{"formula": "amorphous HfO2 with 6.7×10¹⁴ OH/cm²", "case": "reaction O-H* + Hf(OiPr)4 → O-Hf(OiPr)3* + iPrOH (Hf(OiPr)4 = tetraisopropoxohafnium) at a full inhibitor layer of aniline (bound by aniline + OH* → C6H6N* + H2O; 4.2 per nm²), less one molecule per cell,, surface cell area 1.19 nm²", "xc": "ωB97M-V//r2SCAN+rVV10", "remark": "not checked against measurements; a surface atom is drawn up, over an unknown barrier; one patch of a glass that a learned potential made", "ΔE_rxn (separated reactants → adsorbed products) [eV]": -0.71, "energy of the separated products relative to the separated reactants [eV]": 0.19}